First-principles data

SevenNet-0 (machine-learned potential) run on Co₄HfSi₄V₃ in Pm finished: volume per atom = 12.7 Å³/atom